{"formula": "SrMg3Pd", "sg": "P4/mbm", "xc": "r²SCAN", "calculated band gap [eV]": 0.00}